[DFT (PBEsol)] antiperovskite Mg3NSb: Poisson's ratio ν_H in the Hill approximation = 0.194, polycrystalline longitudinal elastic wave velocity v_l = 6.329 km s⁻¹, transverse sound velocity v_t of the polycrystalline aggregate = 3.900 km s⁻¹, Debye temperature (elastic) = 504.8 K
[OFR2] Zr2MoC2N (P-3m1): formation energy per atom = -1.06 eV atom⁻¹